| formula | case | functional | remark | result |
|---|---|---|---|---|
| V_O–H complex near the Si(001)/SiO2 interface | 0.3 Å into the Si from interface 1 | TASK | one site in one model; its depth differs with its charge; the same calculation in HSE06 missed its lab check | Fermi energy relative to the Si VBM at which charge states +1 and 0 are equally stable 0.52 eV; Fermi energy relative to the Si VBM at which charge states 0 and -1 are equally stable 0.96 eV |
| V_O–H complex near the Si(001)/Si4O5N2 interface | 1.5 Å into the amorphous Si4O5N2 from interface 1 | TASK | one site in one model; the passivant doesn't stay bonded at the defect; the same calculation in HSE06 missed its lab check | Fermi energy relative to the Si VBM at which charge states +1 and -1 are equally stable 0.45 eV |